## unsupported 6-cation-layer (100) slab cleaved from ferroelectric o-Hf0.5Zr0.5O2 (Pca21), P ∥ c, alternating Hf/Zr planes, 2 HCl(ads)/26 Å² on each face
r²SCAN+rVV10 results
remark: not checked against measurements; sensitive to the arrangement of H; the k-mesh can miss a band edge
χ (bulk CBM, P⁺ surface): 4.20 eV
bulk-based EA of the negatively polarized surface: 4.44 eV

## a free-standing (111) film of 2 cation layers cut from polar orthorhombic (Pca21) HfO2, polar axis c, with 4 H2O taken up on each face per 45 Å² cell
HSE06 on r²SCAN+rVV10 geometries results
remark: not checked against measurements; some molecules are loosely bound and turn easily; sensitive to the arrangement of H; the k-mesh can miss a band edge
χ (bulk CBM, P⁺ surface): 0.24 eV
bulk-based EA of the negatively polarized surface: 0.69 eV

## unsupported 4-cation-layer (001) slab cleaved from ferroelectric o-ZrO2 (Pca21), P along c, 1 F⁻ adsorbed on the P+ surface and 1 F substituting for O on the P− surface per 27 Å²
r²SCAN+rVV10 results
remark: not checked against measurements; the k-mesh can miss a band edge
χ (bulk CBM, P⁺ surface): 2.39 eV
bulk-based EA of the negatively polarized surface: 3.52 eV

## Pbcn TiO2 (001) slab model (α-PbO2 prototype, 2 cation layers, no substrate), clean slab, indexed to a 4.5 × 5.5 × 4.9 Å bulk cell
one-shot HSE06 on r²SCAN+rVV10 orbitals and geometries results
remark: not checked against measurements; the film left that phase as it relaxed, and what it became depends on the search; one-shot gaps come out too wide in this compound; the k-mesh can miss a band edge
mean electron affinity of the two faces: 3.54 eV
calculated bandgap energy (counting any surface states): 4.45 eV

## a free-standing (010) film of 12 cation layers cut from θ (C2/m) Al2O3, indexed on a 11.8 × 2.9 × 5.6 Å cell, bare
one-shot HSE06 on r²SCAN+rVV10 orbitals and geometries results
remark: not checked against measurements; the k-mesh can miss a band edge
EA (bulk band edge, higher-vacuum-level surface): 1.94 eV
electron affinity χ of the lower-E_vac face, referenced to the bulk conduction band minimum: 1.80 eV